{"formula": "Ba-substituted polar orthorhombic HfO₂ with Ba on 3.12% of cation sites and 1.56% of the O sites vacant to compensate it", "case": "(111) film, +2% biaxial strain, Hf₃₁BaO₆₃ SQS cell, homogeneous polarization switching via Pbcm with O crossing the cation planes", "xc": "r2SCAN+rVV10", "remark": "not checked against measurements", "ferroelectric switching barrier [meV per formula unit]": 169.1, "end-point energy difference of the switching path (final minus initial) at fixed dopant arrangement [meV per formula unit]": 2.4, "switched charge density along c divided by two (P_s) [μC/cm2]": 68.7, "out-of-plane P_s [μC/cm2]": 39.1}